First-principles data

compound	symmetry	functional	result
tetragonal ordered BaPt$_{2}$Sb$_{1.5}$As$_{0.5}$	P$\bar{4}$m2, no. 115	r²SCAN	mean Bader effective charge Q$_{B}$ of Ba 1.31 e; mean Bader effective charge Q$_{B}$ of Pt -0.89 e; mean Bader effective charge Q$_{B}$ of Sb 0.34 e; mean Bader effective charge Q$_{B}$ of As -0.08 e
orthorhombic Zn$_{2}$Ca	Imma, no. 74	r²SCAN	mean Bader effective charge Q$_{B}$ of Ca 1.35 e; mean Bader effective charge Q$_{B}$ of Zn -0.68 e
tetragonal Ga$_{3}$Pt$_{12}$Co	P4/mmm, no. 123	r²SCAN	mean Bader effective charge Q$_{B}$ of Co 0.82 e; mean Bader effective charge Q$_{B}$ of Pt -0.32 e; mean Bader effective charge Q$_{B}$ of Ga 0.99 e
cubic Cr$_{4}$WHf	F$\bar{4}$3m, no. 216	r²SCAN	mean Bader effective charge Q$_{B}$ of Hf 1.44 e; mean Bader effective charge Q$_{B}$ of W -0.49 e; mean Bader effective charge Q$_{B}$ of Cr -0.24 e
monoclinic Am$_{5}$CeN$_{6}$	C2/m, no. 12	r²SCAN	mean Bader effective charge Q$_{B}$ of Ce 1.87 e; mean Bader effective charge Q$_{B}$ of Am 1.62 e; mean Bader effective charge Q$_{B}$ of N -1.66 e
monoclinic CdTeO$_{3}$	P2$_{1}$/c, no. 14	r²SCAN	mean Bader effective charge Q$_{B}$ of Cd 1.37 e; mean Bader effective charge Q$_{B}$ of Te 2.32 e; mean Bader effective charge Q$_{B}$ of O -1.23 e
Ba2Zn(P3O9)2(O2)5	C2/c	r²SCAN	mean Bader effective charge Q$_{B}$ of Ba 1.73 e; mean Bader effective charge Q$_{B}$ of Zn 1.41 e; mean Bader effective charge Q$_{B}$ of P 3.86 e; mean Bader effective charge Q$_{B}$ of O -1.00 e
rhombohedral Pt$_{7}$CaBa$_{2}$B$_{2}$	R$\bar{3}$m, no. 166	r²SCAN	mean Bader effective charge Q$_{B}$ of Ba 1.23 e; mean Bader effective charge Q$_{B}$ of Ca 1.46 e; mean Bader effective charge Q$_{B}$ of Pt -0.66 e; mean Bader effective charge Q$_{B}$ of B 0.37 e
tetragonal ZnNi$_{7}$P$_{2}$	I4/mmm, no. 139	r²SCAN	mean Bader effective charge Q$_{B}$ of Ni 0.06 e; mean Bader effective charge Q$_{B}$ of Zn 0.31 e; mean Bader effective charge Q$_{B}$ of P -0.35 e
tetragonal Ru$_{2}$TaZr	P4/mmm, no. 123	r²SCAN	mean Bader effective charge Q$_{B}$ of Zr 1.57 e; mean Bader effective charge Q$_{B}$ of Ta 1.09 e; mean Bader effective charge Q$_{B}$ of Ru -1.33 e
tetragonal Al$_{6}$VTi	P4/mmm, no. 123	r²SCAN	mean Bader effective charge Q$_{B}$ of Ti 0.87 e; mean Bader effective charge Q$_{B}$ of V 0.29 e; mean Bader effective charge Q$_{B}$ of Al -0.19 e
tetragonal AgPd$_{2}$Mg$_{2}$Sc$_{5}$	P4/mbm, no. 127	r²SCAN	mean Bader effective charge Q$_{B}$ of Sc 1.36 e; mean Bader effective charge Q$_{B}$ of Mg 0.61 e; mean Bader effective charge Q$_{B}$ of Pd -2.89 e; mean Bader effective charge Q$_{B}$ of Ag -2.26 e
cubic Mn$_{2}$CuTe$_{4}$	Fd$\bar{3}$m, no. 227	r2SCAN+rVV10	mean Bader effective charge Q$_{B}$ of Cu 0.22 e; mean Bader effective charge Q$_{B}$ of Mn 0.92 e; mean Bader effective charge Q$_{B}$ of Te -0.51 e
tetragonal SnCoSc	P4/nmm, no. 129	r²SCAN	mean Bader effective charge Q$_{B}$ of Sc 1.51 e; mean Bader effective charge Q$_{B}$ of Co -0.64 e; mean Bader effective charge Q$_{B}$ of Sn -0.87 e
tetragonal AlGaAu$_{2}$La	I$\bar{4}$m2, no. 119	r²SCAN	mean Bader effective charge Q$_{B}$ of La 1.67 e; mean Bader effective charge Q$_{B}$ of Au -1.81 e; mean Bader effective charge Q$_{B}$ of Ga 0.33 e; mean Bader effective charge Q$_{B}$ of Al 1.62 e
tetragonal Pd$_{4}$Eu$_{2}$LiSi$_{3}$	P$\bar{4}$m2, no. 115	r²SCAN	mean Bader effective charge Q$_{B}$ of Li 0.85 e; mean Bader effective charge Q$_{B}$ of Eu 1.40 e; mean Bader effective charge Q$_{B}$ of Pd -1.01 e; mean Bader effective charge Q$_{B}$ of Si 0.13 e